{"formula": "La2MgZnN", "sg": "P4/mmm", "case": "at 4.5 GPa", "xc": "SevenNet-l3i5 (machine-learned potential)", "remark": "without LO-TO splitting", "highest optical phonon frequency at Γ [cm-1]": 467}